Simulation summary

According to LAK on r2SCAN geometries, an O atom (bonded to 3 In, 1 Ga and 1 Zn; 3.99 Å from the defect) at an O vacancy holding one H (charge +1; as H on metal; the missing O was bonded to 4 In; nearest metals In at 2.1 Å, In at 2.3 Å, In at 2.3 Å, In at 2.5 Å and In at 3.1 Å) in non-crystalline In–Ga–Zn oxide with [In]:[Ga]:[Zn] = 3:1:1 (remark: such values missed their lab check; a learned potential made the glass) has a ¹⁷O quadrupolar coupling constant C_Q of 1.37 MHz.

At the RPBE//r2SCAN+rVV10 level, the reaction C2H2(g) → C2H2* (addition to dangling bonds; one C atom bonds to the bare site) at a bare Si atom on 3C-SiC(001)-2×1, otherwise covered with H (H bonded to a neighbouring Si, A = 1.52 nm² per cell) (remark: r2SCAN+rVV10 missed its lab check on barriers) shows a surface reaction barrier from the adsorbed reactant, E_act of 0.21 eV, a saddle-point energy relative to the separated reactants of 0.30 eV, an energy barrier of the reverse step of 0.76 eV and an overall energy barrier (largest rise from any state to a later one) of 0.30 eV.

At the PBEsol ΔSCF on HSE06 geometries level, an O atom (bonded to 1 Si at 1.67 Å and 1 Al at 1.85 Å with an angle of 134°; 3.7 Å from the defect's centre; 0.2 Å into the amorphous Al2O3 from the interface) at interstitial H (charge -1; 0.9 Å into the Si from the interface) in a stack of Al2O3-on-silicon system with (001) substrate orientation (remark: atoms' shifts narrowly missed their lab check; one small model of the interface) shows a ΔBE(O 1s) vs. the interior mean of defect-free amorphous Al2O3 of -0.80 eV, a ΔE_init(O 1s) relative to the mean binding energy inside defect-free a-Al2O3 of 0.19 eV and a core-hole screening part of the oxygen 1s XPS peak shift from the mean position inside the defect-free amorphous Al2O3 layer of -0.99 eV.

According to RPBE ΔSCF on r2SCAN+rVV10 geometries, a Ti atom (in C6H18N3Ti; bonded to 3 N, and to 2 Ni of the surface) of the adsorbed product of the step Ti(NMe2)4 → Ti(NMe2)3* + NMe2* on adsorbate-free Ni(111) (1.20 nm⁻² coverage) (remark: its lab check passed, but had no case like this; its calibration, in a metal, may not carry over; the product may have lower forms; less sure for a transition metal in a compound) has a Ti 2p3/2 core-level binding energy relative to EF (calibrated against one experimental peak) of 454.84 eV.

According to r2SCAN on HSE06 geometries, a missing oxygen atom adjacent to a calcium-for-zirconium substitution in m-ZrO2 (charge +1, spin 1/2, on the O site with 3 Zr at a mean 2.09 Å, about C1 symmetry, nucleus: O with 3 Zr at 2.05 to 2.22 Å, 2.53 Å from the atom with the most spin) (remark: this charge is never the stable one) has a ¹⁷O quadrupole coupling constant of -2.08 MHz and a spin density integrated over the atom's Voronoi cell of 0.118 electrons.

According to PBEsol, a-Ti48W12N40 (melted and then quenched) (remark: a learned potential made the glass) has a typical distance from W to the nearest atom of the same element of 2.67 Å, a typical W–N distance (closest N to each W) of 2.03 Å, a typical W–Ti distance (closest Ti to each W) of 2.70 Å, a typical distance from N to the nearest atom of the same element of 2.73 Å, a typical N–Ti distance (closest Ti to each N) of 1.99 Å and a typical distance from Ti to the nearest atom of the same element of 2.73 Å.

At the r2SCAN on HSE06 geometries level, a missing phosphorus atom adjacent to a tin-for-indium substitution in ZB InP (spin-1/2 center with charge +1, near-Cs symmetry) (remark: this charge is never the stable one) shows a net spin magnetization summed over all In sites of 0.48 electrons, a net spin magnetization summed over all P sites of 0.41 electrons and a net spin magnetization summed over all Sn sites of 0.11 electrons.

According to RPBE ΔSCF on r2SCAN+rVV10 geometries, a C atom (bonded to H, 2 C and Mg; one of 6 alike) of intact adsorbed MgCp2 on bare TiN(100) (coverage 0.86 per nm²) (remark: not checked against measurements; partly dissociated, with a bond stretched by over 18%; the hole is probably overscreened in this small cell; a charge-transfer final state, so the main line may lie higher) has a core-level C 1s binding-energy shift (relative to C bonded to H, 2 C and Mg in gaseous MgCp2, after adding the adsorbate-free surface's work function) of -1.95 eV.